{"formula": "Si(100)-(2×1), with one H on each dimer atom", "case": "etch step F2(g) → F (on a further Si and a further Si) + F (on the site's own Si), with the surface's Si-Si and Si-Ge parted (the first reaction of F2 near the Si-Ge back bond of (*Ge)2(*GeH)SiH; Ge in place of three of the site's Si neighbours), 1.18 nm² cell", "xc": "ωB97M-V//r²SCAN+rVV10", "remark": "not checked against measurements", "E(product) − E(separated reactants) [eV]": -5.95}
{"formula": "W(110) with 3.5×10¹⁴ cm⁻² Br adsorbed on the terrace", "case": "etch step *WBr3 + *Br → WBr4(g) (the W is an adatom, and takes Br from the terrace), A = 1.13 nm² per surface cell", "xc": "r²SCAN+rVV10", "remark": "not checked against measurements; the initial surface has a lower form; the open-shell product is less sure; the products lie above the transition state; the saddle covers only part of the step; the saddle may be that of another motion", "max_(i<j) (E_j − E_i) along the reaction path, including desorption [eV]": 6.28}
{"formula": "decomposition of adsorbed Mo(NH2)(HI)I to adsorbed Mo(NH2)I and HI over the Mo/N-terminated (001) surface of β-Mo2N", "xc": "harmonic transition-state theory on optB88-vdW//rev-vdW-DF2", "remark": "the same calculation in rev-vdW-DF2 missed its lab check on barriers", "log10 k_f(200 °C) in s⁻¹": 8.9, "log10 k_f(300 °C) in s⁻¹": 9.6, "log10 k_f(400 °C) in s⁻¹": 10.1}
{"formula": "Si(001)-(2×1)-Cl surface with the in-plane lattice strained +1.5% from its unstrained value", "case": "reaction Ge (second layer) + Si (top layer) → Ge (top layer) + Si (second layer) (direct exchange between the top two layers; the two bonded atoms swap places directly, with no adatom or vacancy to help), lateral cell area of 2.44 nm²", "xc": "RPBE//r²SCAN+rVV10", "remark": "not checked against measurements", "ΔE_rxn [eV]": 0.29}
{"formula": "beta-Si3N4", "sg": "P63/m", "case": "Pt on Si's site, charge -3, spin 1/2, about C1 symmetry, nucleus: N with 3 Si at 1.72 to 1.77 Å, 4.77 Å from the atom with the most spin", "xc": "r²SCAN on HSE06 geometries", "remark": "in a test radical the isotropic part was over 25% off the all-electron value", "isotropic hyperfine parameter A_iso of ¹⁴N [MHz]": 5.73, "¹⁴N anisotropic hyperfine constant b (A∥ = a + 2b) [MHz]": 0.77}
{"formula": "[MgCl(H2O)5]⁺(aq)", "case": "octahedral, spin multiplicity 1", "xc": "B3LYP-D4/C-PCM with no outer waters", "largest harmonic wavenumber [cm-1]": 3841}
{"formula": "amorphous InGaZnO4", "case": "O atom (neighbours Ga at 1.91 Å (which has 5 O), Zn at 2.01 Å (4 O), In at 2.17 Å (5 O), In at 2.21 Å (5 O); 2.6 Å from the defect) at an O vacancy (charge +2; the missing O was bonded to 2 In, 1 Ga and 1 Zn; nearest metals In at 2.3 Å, Zn at 2.4 Å, In at 2.5 Å, Ga at 2.8 Å and Zn at 3.3 Å)", "xc": "r²SCAN", "remark": "not checked against measurements; a learned potential made the glass; without the cell's charged background, about 0.2 eV higher per unit of positive charge; with the core hole its sign may differ", "initial-state O 1s binding energy relative to the average for oxygen in the defect-free film [eV]": 1.03, "O 1s binding energy shift in the initial-state approximation, relative to the same atom without the defect [eV]": 0.68}
{"formula": "third transition state in the aqueous cleavage of the Si-O bond of SiF3-OSi(OH)3 (a cluster model of SiO2) by HF with HCl", "case": "3 further explicit waters, etchant at 1 mol/L, its parts already together, associative path; at this point: H transfer", "xc": "B3LYP-D4/C-PCM", "Si-O bond distance (bond to the leaving group) [angstrom]": 1.841, "magnitude of the imaginary wavenumber [cm-1]": 469}
{"formula": "bare Ru(0001) following hydrogen adsorption, 7.9 × 10¹⁴ cm⁻² H added", "case": "A = 0.76 nm² per surface cell", "xc": "RPBE//r²SCAN+rVV10", "remark": "r2SCAN+rVV10 missed its lab check on level shifts", "Φ [eV]": 4.87, "Δφ vs. the unmodified surface [eV]": 0.07}
{"formula": "gas-phase reaction Ca(dmap)2 + H2O → Ca(OH)(dmap) + Hdmap", "case": "dmap: 1-dimethylamino-2-propoxo", "xc": "transition-state theory on ωB97M(2)//PBE0-D3(BJ)", "remark": "not checked against measurements; the saddle lies below the separated products; the reactants first form a complex; the barrier from the reactants' complex may be much higher", "log10(k′/s⁻¹), with k′ the pseudo-first-order rate constant at 100 Pa co-reactant and 200 °C": 3.5, "log10(k′/s⁻¹), with k′ the pseudo-first-order rate constant at 100 Pa co-reactant and 300 °C": 4.5, "log10(k′/s⁻¹), with k′ the pseudo-first-order rate constant at 100 Pa co-reactant and 400 °C": 5.2}
{"formula": "bare TiN(100)", "case": "ordered monolayer of the amine C8H19N (R-NH2 → RNH2*, R = octyl), 3.2 molecules per nm², 2 per cell", "xc": "rev-vdW-DF2", "remark": "this kind of calculation missed its lab check; such tilts were far too large", "mean chain tilt from the substrate normal [deg]": 56}
{"formula": "gaseous SiF2(CH3)2", "xc": "PBE0-D3(BJ)", "permanent electric dipole moment [D]": 2.39, "E_HOMO [eV]": -8.99, "theoretical HOMO–LUMO separation [eV]": 8.68, "ZPE [kJ/mol]": 209.3, "standard molar entropy S°_m(298 K) [J/(mol K)]": 337}
{"formula": "MnP-type NiSi", "sg": "Pnma", "case": "Mo on Ni's site", "xc": "RPBE", "remark": "not checked against measurements", "relaxation volume ΔV_rel [Å^3]": 8.6, "strain derivative of the formation energy under tensile biaxial strain in the (001) plane [meV/%]": -30, "slope of defect formation energy vs. axial tensile strain, uniaxial stress in the [100] direction [meV/%]": -68}
{"formula": "gas-phase reaction Y(nacnac)3 → Y(nacnac)2 + nacnac", "case": "nacnac: N,N'-dimethyl-2,4-pentanediiminato", "xc": "a collision-limit estimate on ωB97M(2)//PBE0-D3(BJ)", "remark": "not checked against measurements; the functionals disagree widely", "upper limit of log10 k∞ (k∞ in s⁻¹) at 200 °C": -31.7, "upper limit of log10 k∞ (k∞ in s⁻¹) at 300 °C": -22.4, "upper limit of log10 k∞ (k∞ in s⁻¹) at 400 °C": -15.9}
{"formula": "gas-phase dissociative electron attachment e⁻ + IrCp(C2H4)(CO) → Ir(C2H4)(CO) + Cp⁻", "xc": "PBE0-D3(BJ)//ωB97X-D3(BJ)", "remark": "not checked against measurements", "thermochemical threshold at 0 K [eV]": 2.43}
{"formula": "amorphous TiO2 with 4.1 OH per 100 Å² of surface", "case": "reaction O-[C3H9Si]* + HfCl4 → O-HfCl3* + [C3H9Si]Cl at a full inhibitor layer of (dimethylamino)trimethylsilane (bound by SiMe3(NMe2) + H* → SiC3H9* + C2H7N; 3.4 per nm²), surface cell area 1.46 nm², p = 10 Pa", "xc": "transition-state theory on ωB97M-V//r²SCAN+rVV10", "remark": "not checked against measurements; includes a rearrangement of the surface; one patch of a glass that a learned potential made; with estimated vibrations", "log10 of the desorption rate constant of the gaseous product in s⁻¹ at 250 °C": 12.7}